BaCaIr2N2 (P-4m2, No. 115) | r2SCAN meta-GGA | L* value 72 | a* value 11 | b* (CIELAB color) 2 | C* 11
C10H10F3NO7 (P-1, No. 2) | r2SCAN+rVV10 | 2p orbital population per N atom (occupied states) 3.7 | centroid of the occupied N 2p PDOS (E_VBM = 0) -4.99 eV | 2p orbital population per F atom (occupied states) 5.2 | centroid of the occupied F 2p PDOS (E_VBM = 0) -5.28 eV